Within ωB97M-V/SMD//B3LYP-D4 with no outer waters and a literature proton hydration energy, the reaction [Zr(C$_{6}$H$_{5}$O$_{7}$)(OH)(H$_{2}$O)$_{4}$](aq) ⇌ [Zr(C$_{6}$H$_{5}$O$_{7}$)(OH)$_{2}$(H$_{2}$O)$_{2}$]⁻(aq) + H$_{2}$O + H⁺(aq) (ligand, in any protonation state: citrate) (remark: this method missed its lab check; the method's mean absolute error on like measurements is 4.1 log units) is found to have an acidity constant pK_a at 25 °C of 1.3 and a standard Gibbs free energy change for the reaction at 25 °C of 7.4 kJ/mol.